First-principles data

HSE06 predicts that NbCrBa₂S₆ (space group Fm3̄m) (remark: not the ground state) has a volume per atom of 22.3 Å^3/atom. PET-OMAD-S (machine-learned potential) gives MoTa₂Si (space group P4₂/mmc) a volume per atom of 15.6 Å^3/atom.